Computed values

compound	system	theory	remark	result
low-density amorphous structure of InGaZnO₄ at 4.75 grams per cubic centimetre	Ga atom (neighbours O at 1.82, 1.83 and 1.90 Å; nearest metal In at 2.99 Å; 1.85 Å from the defect) at an O vacancy (charge +1; the missing O was bonded to 1 In and 1 Ga; nearest metals Ga at 1.9 Å, In at 1.9 Å, In at 3.2 Å, Zn at 3.5 Å and Zn at 3.9 Å)	LAK on r²SCAN geometries	a learned potential made the glass; this form is never the stable one in HSE06	s-channel spin population in the atom's projector augmented-wave sphere 0.051 electrons; p spin population ρ_p inside the atom's PAW sphere 0.073 electrons; d spin density integrated over the atom's PAW sphere 0.006 electrons
a-In–Ga–Zn–O with cation ratio In:Ga:Zn = 1:1:2	O atom (neighbours Zn at 1.86 Å (which has 3 O), Ga at 1.87 Å (4 O), In at 2.27 Å (6 O); 3.2 Å from the defect) at an O vacancy (charge +1; the missing O was bonded to 1 In, 1 Ga and 2 Zn; nearest metals In at 1.8 Å, Zn at 2.4 Å, Zn at 2.4 Å, Ga at 2.7 Å and Zn at 3.4 Å)	r²SCAN	a learned potential made the glass; this form is never the stable one in HSE06	s-channel spin population in the atom's projector augmented-wave sphere 0.002 electrons; p spin population ρ_p inside the atom's PAW sphere 0.057 electrons
a-GaZnO (Ga:Zn = 5:1)	H atom (neighbours Ga at 1.67 Å (which has 3 O), Ga at 1.88 Å (3 O); nearest O at 2.71 and 2.72 Å) at an O vacancy holding one H (charge 0; as H on metal; the missing O was bonded to 3 Ga; nearest metals Ga at 1.8 Å, Ga at 1.9 Å, Ga at 2.8 Å, Ga at 2.9 Å and Zn at 3.4 Å)	LAK on r²SCAN geometries	a learned potential made the glass; the structure isn't a minimum in HSE06; this form is never the stable one in HSE06	s-channel spin population in the atom's projector augmented-wave sphere 0.019 electrons
a-In–Ga–Zn–O with cation ratio In:Ga:Zn = 5:1:3	O atom (neighbours Ga at 1.83 Å (which has 3 O), Zn at 1.95 Å (4 O), In at 2.16 Å (6 O); 2.6 Å from the defect) at an O vacancy (charge +1; the missing O was bonded to 1 In, 1 Ga and 1 Zn; nearest metals Ga at 1.6 Å, Zn at 1.7 Å, In at 2.3 Å, Zn at 3.4 Å and In at 3.5 Å)	r²SCAN	a learned potential made the glass; it may ionize in a larger cell; this form is never the stable one in HSE06	s-channel spin population in the atom's projector augmented-wave sphere 0.005 electrons; p spin population ρ_p inside the atom's PAW sphere 0.052 electrons
amorphous In-Ga-Zn oxide (In:Ga:Zn = 1:3:6)	O atom (neighbours Ga at 1.82 Å (which has 3 O), Zn at 1.97 Å (5 O), In at 2.04 Å (5 O); 3.41 Å from the defect) at an O vacancy holding one H (charge 0; as H on metal; the missing O was bonded to 1 In, 2 Ga and 1 Zn; nearest metals Ga at 1.7 Å, Ga at 1.9 Å, Zn at 1.9 Å, In at 2.6 Å and Ga at 3.2 Å)	LAK on r²SCAN geometries	a learned potential made the glass; this form is never the stable one in HSE06	s-channel spin population in the atom's projector augmented-wave sphere 0.003 electrons; p spin population ρ_p inside the atom's PAW sphere 0.060 electrons
amorphous Ga2O3	Ga atom (neighbours O at 1.85, 1.89, 1.93 and 1.97 Å; nearest metal Ga at 2.87 Å; 2.0 Å from the defect) at an O vacancy (charge +1; the missing O was bonded to 3 Ga; nearest metals Ga at 1.7 Å, Ga at 2.0 Å, Ga at 2.3 Å, Ga at 3.1 Å and Ga at 3.6 Å)	r²SCAN	a learned potential made the glass; this form is never the stable one in HSE06	s-channel spin population in the atom's projector augmented-wave sphere 0.014 electrons; p spin population ρ_p inside the atom's PAW sphere 0.016 electrons; d spin density integrated over the atom's PAW sphere 0.010 electrons
a-In–Ga–Zn–O with cation ratio In:Ga:Zn = 2:1:2	Ga atom (neighbours O at 1.83, 1.90 and 1.91 Å; nearest metal Zn at 2.86 Å; 1.88 Å from the defect) with the most spin in its sphere at an O vacancy (charge +1; the missing O was bonded to 1 In and 2 Ga; nearest metals Ga at 1.7 Å, Ga at 1.9 Å, In at 2.6 Å, Ga at 3.1 Å and Zn at 3.4 Å)	HSE06 on r²SCAN geometries	a learned potential made the glass; this form is never the stable one in HSE06	s-channel spin population in the atom's projector augmented-wave sphere 0.060 electrons; p spin population ρ_p inside the atom's PAW sphere 0.085 electrons; d spin density integrated over the atom's PAW sphere 0.015 electrons
a-GaZnO (Ga:Zn = 1:2)	Zn atom (neighbours O at 1.84, 1.87 and 2.07 Å; nearest metal Zn at 2.81 Å; 2.16 Å from the defect) at an O vacancy (charge +1; the missing O was bonded to 1 Ga and 3 Zn; nearest metals Ga at 2.0 Å, Zn at 2.2 Å, Zn at 2.3 Å, Zn at 2.7 Å and Zn at 3.3 Å)	r²SCAN	a learned potential made the glass; this form is never the stable one in HSE06	s-channel spin population in the atom's projector augmented-wave sphere 0.001 electrons; p spin population ρ_p inside the atom's PAW sphere 0.005 electrons; d spin density integrated over the atom's PAW sphere 0.010 electrons